DFT results

Crystal  Space group  System  Theory  Remark  ¹⁷⁷Hf HFC principal value Aii (lowest in magnitude) [MHz]  ¹⁷⁷Hf A-tensor eigenvalue of intermediate magnitude [MHz]  Largest-magnitude principal value of the ¹⁷⁷Hf hyperfine tensor [MHz]
HfO₂  Pca2₁  Al_Hf–F_O complex, charge -1, spin 1/2, on the O site with 3 Hf at a mean 2.10 Å, about C1 symmetry, nucleus: Hf with 7 O at 2.04 to 2.27 Å, 5.94 Å from the atom with the most spin  hybrid DFT (HSE06)  hardly checked against measurements for such a metal; this charge is never the stable one; the electron may be partly the host's own; the orbital term is left out, and may be large; the isotropic part lacks core polarization  13.3  13.6  14.6